compound, space group, functional, ΔEf [eV atom⁻¹]
KPtTl, F-43m, r²SCAN, 0.0
NaZr3TiN5, "C2/m, #12", r²SCAN, -1.7